crystal & symmetry & case & method & remark & result \\
\hline
zinc blende SiGe & - & Si self-interstitial, an ordered alloy, charge +1, spin 1/2, about C1 symmetry, nucleus: Si with 4 Ge at 2.39 to 2.41 Å, 3.29 Å from the atom with the most spin & DFT-HSE06 & this charge is never the stable one; sensitive to the k-mesh & local spin population from Voronoi analysis 0.011 electrons; net s-electron spin within the atom's projector augmented-wave sphere 0.002 electrons; p-orbital spin population in the atom's PAW sphere -0.001 electrons; integrated d spin density inside the atomic PAW sphere 0.001 electrons \\
Co(CH2CHCH) adsorbed on Co/Si-terminated CoSi(100) precovered with 15.4 Si per nm² & - & 1.17 nm² cell & rev-vdW-DF2 & the surface itself rearranges & d(Co_ads–Si_surf), shortest 2.22 Å; shortest bond from adsorbate Co to surface Co 2.60 Å; d(C_ads–Si_surf), shortest 1.86 Å; Co-C bond length of the adsorbed species 2.16 Å; max. C-H bond length (adsorbate) 1.10 Å; longest C–C bond in the adsorbed species 1.50 Å \\
BH3 adsorbate on the clean (111) surface of copper & - & non-dissociative adsorption, θ = 1.14 nm⁻² & r2SCAN+rVV10 & this method missed its lab check & E_ads (vs. ½ B2H6) -0.61 eV \\
Mo(NH2)(HI)I adsorbed on Mo/N-terminated β-Mo2N(001) & - & - & rev-vdW-DF2 & this method missed its lab check; some starts fell apart, so it may be short-lived & ΔE_form (ref. Mo(s), HI(g), NH3(g), H2(g)) -3.02 eV \\
gaseous TiH2 & - & - & r2SCAN-D4//PBE0-D3(BJ) & - & energy of the broken-symmetry singlet relative to the triplet 41.9 kJ mol⁻¹ \\
gas-phase reaction Zr(OEt)4 → Zr(OEt)3 + OEt & - & - & r2SCAN-D4//PBE0-D3(BJ) & not checked against measurements & BDE at 298 K 444.4 kJ mol⁻¹ \\
aqueous cleavage of the Si-C bond of Si(OH)3-CH=CH2 (a cluster model of a low-k film, as made or after a plasma) by acid hydrolysis with H3O⁺ & - & 3 additional explicit water molecules, 1 M etchant, direct pathway without adduct formation & B3LYP-D4/C-PCM & this method missed its lab check; probably too high, as the hydronium must stay beside the bond & free energy rise between the two structures that determine the ωB97M-V barrier (25 °C) 126.6 kJ mol⁻¹ \\
isolated neutral Li–Sr atom pair & - & lowest-energy state found, with respect to the isolated atoms & scalar-relativistic LDA & not checked against measurements & potential energy of interaction with the atoms 0.35 Å apart 730.0 eV; potential energy of interaction with the atoms 0.4 Å apart 534.5 eV; potential energy of interaction with the atoms 0.45 Å apart 395.3 eV; potential energy of interaction with the atoms 0.5 Å apart 296.3 eV; potential energy of interaction with the atoms 0.6 Å apart 175.3 eV; potential energy of interaction with the atoms 0.7 Å apart 111.2 eV \\
interstitial H in amorphous In-Zn oxide (In:Zn = 2:1) & - & 32 sampled sites that can trap electrons, Fermi level at the conduction band minimum & DD-PBE0 & a learned potential made the glass & proportion of sites with equilibrium charge state +1 100 % \\
hydroxylated m-HfO2(-111) slab with 2.3 singly coordinated and 2.3 bridge-bonded OH groups per nm² of surface & - & surface O atom (bonded to 3 Hf, and to Si of the adsorbate; 0.9 Å below the adsorbate-free surface's top heavy atom) beside reacted Si2Cl6 (split into Cl5Si2 (on Hf and O) and Cl (on Hf)), surface coverage 0.76 nm⁻² & PBEsol ΔSCF on r2SCAN+rVV10 geometries & its lab check passed, but had no case like this; other products may be lower & O 1s core-electron binding energy (CEBE) from the adsorbate-free substrate's vacuum level on a scale anchored to one measured line 536.06 eV; binding energy offset of the oxygen 1s photoemission peak from the substrate's own peak 0.71 eV \\
bare TiN (100) substrate & - & Al atom (bonded to O and 2 C, and to N of the surface) of intact adsorbed AlMe2(OiPr), surface coverage 0.86 nm⁻² & RPBE ΔSCF on r2SCAN+rVV10 geometries & its lab check passed, but had no case like this; its calibration, in a metal, may not carry over; the hole is probably overscreened in this small cell & binding energy of the Al 2p3/2 photoemission line (zero at the Fermi level, calibrated using one measured line) 73.79 eV \\
hydroxylated wurtzite ZnO(0001) surface with a bridging OH density of 5.6 nm⁻² & - & reaction O-InMe2* + H2O → O-InMe(OH)* + CH4 (co-reactant's ligand exchange; following O-H* + InMe3 → O-InMe2* + CH4; the grafted In is bonded to one O and one OH of the surface), 1.08 nm² supercell & rev-vdW-DF2//r2SCAN+rVV10 & r2SCAN+rVV10 missed its lab check on barriers; the polar slab has an unscreened field & forward reaction barrier from the adsorbed state 1.01 eV; TS energy vs. separated reactants -0.05 eV; reverse activation energy from the adsorbed products 1.35 eV \\
gaseous SnOF2⁻ & - & doublet, anion of: difluorooxotin & ωB97X-D3(BJ) & - & Hirshfeld charge of the tin atom 0.30 e; Hirshfeld charge of the oxygen atom -0.52 e; q_Hirshfeld per F atom -0.39 e; unpaired spin population on tin from Hirshfeld analysis 0.36; unpaired spin population on oxygen from Hirshfeld analysis 0.55; unpaired spin population on each fluorine from Hirshfeld analysis 0.04 \\
near-interface Si dangling-bond defect backed by one N and two C at nitrided SiO2 on 4H-SiC(11-20) & - & 0.6 Å into the 4H-SiC from interface 2, total charge 0, reaction: Si• + H2O → Si-OH + H & DFT-r2SCAN & one path at one site in one model; the bonds that change differ from those named; an end point may not be fully relaxed; the reactants have a lower arrangement; not checked against measurements & Ea (forward) 0.84 eV; reaction energy, ΔE 0.06 eV \\
AB-type thermal ALD of Rh on Rh(111) (A = Rh(CO)2(EtCp), B = (CH3)2NNH2) & - & doses: 10 Pa for 2 s then 100 Pa for 10 s, with 5 s purges & a mean-field microkinetic model on rev-vdW-DF2 (worse than guessing on published processes) & this model missed its lab check; the model has no sink for the precursor's carbon, so any that stays limits growth; no growth of Rh, with solid C favoured; that may be false, as this functional puts deposition too far uphill; not yet steady & net growth per cycle (GPC) of Rh at 200 °C 0.0052 atoms/nm² \\
reaction NiCp2(g) + 1/3 Si3H8(g) → NiSi(s) + 2 CpH(g) + 1/3 H2(g) & - & - & CCSD(T) with measured sublimation enthalpies and rev-vdW-DF2's formation energy of the solid & - & change in enthalpy on reaction, ΔH, at 298 K -1.51 eV \\
the reaction Ru(cyclo[C(CHCH3)CHCHCHCH])* → Ru* + cyclo[C(CHCH3)CHCHCHCH]* on Al-terminated RuAl(100) precovered with 7.4 Al per nm² & - & 1.07 nm² cell & RPBE//rev-vdW-DF2 & a lower path, on which other bonds change too, may exist; only an estimate, as no saddle converged; the clean surface's value is doubtful & transition-state destabilisation relative to the clean surface, both energies referenced to the gas (positive = less stable) -0.34 eV \\
O_ad on Ru(0001) & - & - & optB88-vdW//rev-vdW-DF2 & the same calculation in rev-vdW-DF2 missed its lab check & formation energy (reference species: H2O(g), H2(g)) -0.68 eV \\
Pt & Fm-3m & free-standing 4.98 nm thick (111) film, 22 atomic layers, 300 K, current along [1-21] & r2SCAN on rescaled PBEsol geometries & not checked against measurements & ballistic conductance divided by width (Gb/W) 112 G₀/nm; ballistic conductance normalised to cross-sectional area 1.73 ×10¹⁵ S/m²; ballistic conductance per unit area relative to bulk 0.838; relative conductivity σ/σ_bulk (constant-τ approximation, same τ for both) 0.734 \\
transition state of the gas-phase reaction HfCp2Cl2 + Si(NH2)3 → HfCp2Cl + SiCl(NH2)3 & - & doublet path; second reactant: a molecular model of a K centre, which is a threefold Si with an unpaired electron; surface modeled: silicon nitride & ωB97X-D3(BJ) & - & absolute frequency of the imaginary mode 353 cm^-1; length of the extra hafnium-silicon bond connecting the two reaction partners 4.19 Å; Mayer bond order of the additional Hf–Si bond between the two reactants 0.18; net charge of the first reactant fragment from Hirshfeld population analysis -0.03 e; net spin population on the first reactant fragment 0.42 \\
4H-silicon carbide & P63mc, hexagonal & defect pair of interstitial H and a vacancy on the Si sublattice, 4H polytype, charge -2, spin 1/2, on the quasi-cubic site of Si, about C1 symmetry, nucleus: Si with 4 C at 1.83 to 1.90 Å, 1.83 Å from the atom with the most spin, the higher in isotropic coupling's size of 2 such & r2SCAN on HSE06 geometries & - & local spin population from Voronoi analysis 0.001 electrons \\
3R-molybdenum(IV) sulfide & R3m, rhombohedral & In replacing Mo & r2SCAN+rVV10 & this charge state isn't settled & shortest In–S bond length, q = 0 2.56 Å; magnitude of the In displacement from its lattice site for defect charge 0 0.02 Å; shortest In–S bond length, q = -1 2.54 Å; magnitude of the In displacement from its lattice site for defect charge -1 0.03 Å \\
alpha-gallium(III) nitride & - & defect pair of interstitial H and Sc replacing Ga, M_tot = 1 μ_B at q = 0, M_tot = 0 μ_B at q = -1 & DFT-HSE06 & one charge is never the lowest (negative U); the pair isn't bound at some charges & (0/-) thermodynamic transition level above the valence band edge 1.59 eV; (0/-) thermodynamic transition level below the conduction band edge 1.62 eV \\
TiSi2(001) (Strukturbericht C54, clean surface) & - & Ru atom (in O4Ru; bonded to 4 O, and to Si and 2 Ti of the surface) of reacted RuO4 (split into O3Ru (on Si and Ti) and O (on Si and Ti)), surface coverage 0.64 nm⁻² & RPBE ΔSCF on r2SCAN+rVV10 geometries & its lab check passed, but had no case like this; the thin slab distorts; the surface is metastable, as it has a lower form; its calibration, in a metal, may not carry over; other products may be lower; less sure for a transition metal in a compound & binding energy of the Ru 3d5/2 photoemission line (zero at the Fermi level, calibrated using one measured line) 279.67 eV \\